| crystal | system | functional | highest harmonic wavenumber [cm-1] |
|---|---|---|---|
| [MoO$_2$(C$_2$HO$_4$)(C$_2$H$_2$O$_4$)(C$_2$O$_4$)]⁻ in aqueous solution | distorted octahedral, singlet, ligand bound by 4 carboxyl O, protonated at carboxyl O ×3; ligand, in any protonation state: oxalate | B3LYP-D4/C-PCM with no outer waters | 3675 |
| aqueous [Cr(C10H12N2O8)]⁻ | distorted octahedral, quartet, ligand bound by 2 amine N and 4 carboxyl O; ligand, in any protonation state: ethylenediaminetetraacetate | B3LYP-D4/C-PCM with no outer waters | 3148 |